DFT results

| crystal | symmetry | system | functional | remark | result |
|---|---|---|---|---|---|
| RhPt3 | I4/mmm | - | r2SCAN meta-GGA | - | density of states within about 0.2 eV of the Fermi level 1.798 states/eV per atom; mean Fermi velocity 3.582 10⁵ m/s; Drude plasma energy (mean over directions) 7.642 eV; Drude plasma energy (in the basal plane) 7.900 eV; Drude plasma energy (along c) 7.098 eV; resistivity times mean free path, ρλ (mean over directions) 3.813 10⁻¹⁶ Ω m² |
| tetragonal ordered Hg₀.₂Zn₀.₈S | I4̄, no. 82 | (001) biaxial strain, ε = +1.6% | DFT (PBEsol) | doubtful | mean electronic relative permittivity 6.797; long-wavelength refractive index (mean over directions) 2.607 |